First-principles data

PbSrZrSnO6 (P4/mmm) | DFT-PBEsol | electron effective mass 0.42 m_e
Pd3Ag (Cmmm) | MACE-MPA-0 (machine-learned potential) | formation enthalpy -0.03 eV/atom
ordered CdS$_{0.5}$Se$_{0.5}$ (Cm, No. 8) | revPBE+D3(BJ) | energy relative to the Cm ordering with 44% unlike pairs 1.507 meV/atom
Sc$_2$Ba$_2$CuO$_6$ (I4/mmm, No. 139) | DFT-PBE | D(E) averaged from about 0.4 eV below to about 0.4 eV above E$_F$ 0.111 states/eV per atom